Formula	Space group	System	Theory	Remark	Isotropic ²⁹Si hyperfine coupling a [MHz]	Axial ²⁹Si hyperfine coupling b (A∥ = a + 2b) [MHz]
sinoite (disilicon dinitride oxide)	-	N-on-O antisite defect (N_O), charge 0, spin 1/2, about Cs symmetry, nucleus: Si with 1 O at 1.62 Å and 3 N at 1.72 Å, 4.17 Å from the atom with the most spin, mean of 2 alike	PBEsol on HSE06 geometries	the isotropic part lacks core polarization	-4.92	-0.69
4H-silicon carbide	No. 186	Cu atom occupying a Si lattice site (Cu_Si), 4H polytype, charge -1, spin 1, on the hexagonal site of Si, about C3v symmetry, nucleus: Si with 4 C at 1.82 to 1.90 Å, 3.04 Å from the atom with the most spin, mean of 3 alike	r2SCAN on HSE06 geometries	not fully relaxed; the isotropic part lacks core polarization	-5.19	-0.84
silicon	-	interstitial Ru atom (Ru_i), charge 0, spin 1, about Td symmetry, nucleus: Si with 4 Si at 2.33 to 2.35 Å, 4.79 Å from the atom with the most spin, mean of 4 alike	PBEsol on HSE06 geometries	the isotropic part lacks core polarization	3.55	0.09
zinc-blende SiGe	-	Si monovacancy (V_Si), an ordered alloy, charge -2, spin 1, about C3v symmetry, nucleus: Si with 4 Ge at 2.40 to 2.44 Å, 2.44 Å from the atom with the most spin, mean of 6 alike	PBEsol on HSE06 geometries	the ground state is unsure; the isotropic part lacks core polarization	-11.8	-2.68
quartz (silica)	No. 154	C-vacancy pair (C_Si–V_Si), charge -3, spin 1/2, about C1 symmetry, nucleus: Si with 4 O at 1.58 to 1.65 Å, 3.59 Å from the atom with the most spin	HSE06 hybrid DFT	HSE06, which gave the structure, may spread the hole too far; the isotropic part lacks core polarization	-21.0	-4.77
β-silicon nitride	No. 176	Si-H pair (Si_N–H_i), charge +1, spin 1/2, on the N site with 3 Si at a mean 1.74 Å, about Cs symmetry, nucleus: Si with 4 N at 1.70 to 1.83 Å, 4.62 Å from the atom with the most spin	r2SCAN on HSE06 geometries	this charge is never the stable one; the isotropic part lacks core polarization	-22.9	-1.74
hafnon (hafnium silicate)	-	P atom occupying a Si lattice site (P_Si), charge 0, spin 1/2, about C2 symmetry, nucleus: Si with 4 O at 1.62 to 1.63 Å, 5.5 Å from the atom with the most spin, mean of 2 alike	HSE06 hybrid DFT	this charge is never the stable one; the isotropic part lacks core polarization	-1.55	-0.20